With r2SCAN+SOC, we obtain for the (1 0 1) surface plane of Zr4ZnGa (P4/mcc) (slab thickness = 4.1 Å) a work function of 3.72 eV. Calculations on a freestanding sheet of Bi3Se4 (R-3m) (thickness 1 layer) with rev-vdW-DF2 (remark: doubtful) yield a work function of 4.81 eV. With r²SCAN, we obtain for a (10-11) film of Ta2W3Mo2 (about 11 Å thick (on the ordered crystal's own axes)) a work function of 3.90 eV. With sX-LDA, we obtain for the (111) surface of α′-Ag3In (Pm-3m) (7.2 Å film) (remark: doubtful) a work function of 4.43 eV. With HSE, we obtain for the (1 1 0) surface plane of CaY2Cu (P4/mmm) (slab thickness = 12.4 Å) a work function of 3.00 eV. With vdW-DF-C09, we obtain for the (0 1 0) surface plane of SrAg2InGa (Imm2) (slab thickness = 4.5 Å) a work function of 3.39 eV. Calculations on the (110) surface of Pd8Ag (I4/mmm) (11.7 Å film) with OFR2 yield a work function of 5.05 eV. Calculations on the (1 1 0) surface plane of MgTaRuIr (F-43m) (slab thickness = 11.0 Å) with GGA-PBEsol yield a work function of 4.49 eV. With HSEsol, we obtain for a (100) thin film of YbRu2Si2 (roughly 8 Å in thickness, outermost Ru sites occupied by Au) a work function of 4.30 eV. Calculations on a (001) thin film of HfCoAl2 (~13 Å thick, indexed on the ordered crystal's axes, outermost Al replaced by In) with HSE yield a work function of 3.74 eV. Calculations on the (110) surface of Ti8Ir2Ga (C2/m) (8.2 Å film) with r²SCAN yield a work function of 3.45 eV. With GGA-PBEsol, we obtain for the (1 0 0) surface plane of SrLa2Sn2 (P4/mbm) (slab thickness = 4.5 Å) a work function of 2.65 eV. With r2SCAN+SOC, we obtain for the (0 0 1) surface plane of La3Zn2 (I4/mmm) (slab thickness = 9.5 Å) a work function of 2.78 eV. Calculations on the (1 0 1) surface plane of Zr4Ru (I4/m) (slab thickness = 12.1 Å) with r2SCAN+SOC yield a work function of 3.17 eV. With r²SCAN, we obtain for the (10-10) surface plane of MgLaCu2 (P6_3/mmc) (slab thickness = 11.9 Å) a work function of 2.99 eV. Calculations on a (001) thin film of nickel monosilicide (NiSi) (roughly 8 Å in thickness, outermost Ni sites occupied by Pd) with r²SCAN yield a work function of 4.62 eV. With r²SCAN, we obtain for the (1 1 0) surface plane of BaAg3Sb2 (C2/m) (slab thickness = 13.2 Å) a work function of 3.45 eV. Calculations on the (0 1 0) surface plane of ScPtGa (Pnma) (slab thickness = 8.7 Å) with GGA-PBEsol yield a work function of 4.39 eV. Calculations on the (1 0 0) surface plane of ZrPt7Ge2 (I4/mmm) (slab thickness = 8.0 Å) with mBEEF yield a work function of 5.06 eV. With optB88-vdW, we obtain for the (11-20) surface of WMoGe2 (P-6m2) (7.9 Å film) a work function of 4.39 eV. Calculations on the (100) surface of SrAu2Zn2 (P4/nmm) (6.8 Å film) with GAM yield a work function of 3.45 eV. Calculations on the (1 0 0) surface plane of PrRu2P2 (I4/mmm) (slab thickness = 8.1 Å) with BEEF-vdW yield a work function of 4.19 eV. Calculations on a (001) thin film of WCr2 (roughly 13 Å in thickness, outermost Cr sites occupied by Mn) with GGA-PBEsol yield a work function of 4.13 eV. With PBEsol+SOC, we obtain for a (0001) thin film of CoPd (around 8 Å thick, {111} surface in the parent cubic setting, substitutional Ag on the outermost Pd sites) a work function of 4.71 eV.